Formula & Symmetry & Method & Result \\
\hline
orthorhombic Ca$_2$Zn$_2$Al & Immm, no. 71 & DFT (r2SCAN) & average Bader volume per Ca atom 15.7 Å³; average Bader volume per Zn atom 28.0 Å³; average Bader volume per Al atom 26.8 Å³ \\
tetragonal Sr$_2$RhZn$_5$ & I4mm, no. 107 & DFT (r2SCAN) & V$_{zz}$(Sr) -10.9 ×10²¹ V/m²; η of the EFG at Sr 0.91; absolute value of the nuclear quadrupole coupling constant of strontium 80.2 MHz; highest NQR transition frequency for Sr 12.4 MHz; V$_{zz}$(Rh) 1.64 ×10²¹ V/m²; η of the EFG at Rh 0.00 \\
LiGaMo2O8 & P-1 & hybrid DFT (HSE06) & calculated band gap 5.0 eV \\
Rb3MnS3 & P21/c & r2SCAN+rVV10 & convex hull distance ΔE$_{hull}$ 24 meV atom⁻¹; cohesive energy (E$_{coh}$) 3.42 eV atom⁻¹; mass per unit volume 3.24 g/cm3 \\
monoclinic CmPN$_3$ & P2$_1$, no. 4 & hybrid DFT (HSE06) & calculated band gap 0.3 eV \\
orthorhombic K$_2$CdF$_4$ & Pbam, no. 55 & r2SCAN shifted to the HSE06 gap & refractive index extrapolated to infinite wavelength 1.45; high-frequency relative permittivity 2.09; real part of the complex refractive index at 589 nm 1.45; Δn(λ → ∞) 0.012; birefringence at a wavelength of 589 nm 0.013; Abbe number V$_d$ 80 \\
monoclinic Sr$_2$Cd(BO$_3$)$_2$ & C2/m, no. 12 & DFT (r2SCAN) & DOS effective mass m$_d$* of the conduction band 0.47 m_e; 300 K effective density of conduction-band states N$_C$ 8.2e+18 per cm³; energy separation to the next conduction band 1.34 eV; hole effective mass 1.8 m_e; hole DOS effective mass 5.8 m_e; effective density of states in the valence band at room temperature 3.5e+20 per cm³ \\
monoclinic Ba$_2$CaSn$_2$ & C2/m, no. 12 & DFT (r2SCAN) & ε$_2$^inter(0.5 eV) 6.4; ε$_2$^inter(0.75 eV) 9.9; ε$_2$^inter(1 eV) 9.3; ε$_2$^inter(1.25 eV) 8.3; ε$_2$^inter(1.5 eV) 10; ε$_2$^inter(2 eV) 18 \\